r²SCAN+rVV10 predicts that a surface O atom (bonded to 2 Al; 4.9 Å below the adsorbate-free surface's top heavy atom) beside reacted W(NtBu)2(NMe2)2 (turned into C12H31N4W (with H from the slab, on O)) on a-Al2O3 (7.2 OH/nm²) (0.45 nm⁻² coverage) (remark: one small patch, and a learned potential made the glass; the surface is metastable, as it has a lower form; other products may be lower) has a shortest O–Al bond length of 1.70 Å and a distance from O to its farthest bonded Al neighbor of 1.72 Å.